Computed values

HSE run on an O vacancy with 2 N in place of 2 O beside it near the interface of amorphous Al2O3 on amorphous InGa3Zn2O8, 0.3 Å into the amorphous InGa3Zn2O8 from interface 1 (remark: one site in one model; a metastable level; includes a wider rearrangement of the stack; this method missed its lab check) finished: transition level above valence band of amorphous InGa3Zn2O8 (+3/+2) = 2.71 eV, transition level above valence band of amorphous InGa3Zn2O8 (+2/+1) = 1.58 eV